DFT results

| crystal | space group | theory | result |
|---|---|---|---|
| Ba<sub>7</sub>Cu<sub>2</sub>Bi | P3m1, no. 156 | r2SCAN+rVV10 | magnetization M 0.08 μB per atom |
| Pt<sub>2</sub>HfS<sub>4</sub> | C2/m, no. 12 | r2SCAN+rVV10 | computed smallest valence-to-conduction band separation at the same k-point 1.74 eV |